Computed values

Compound & Symmetry & Method & Remark & Highest zone-center phonon frequency [cm-1] \\
\hline
CaCdMg4Cu4 & P-1 & PET-OMat-S (machine-learned potential) & without LO-TO splitting & 291 \\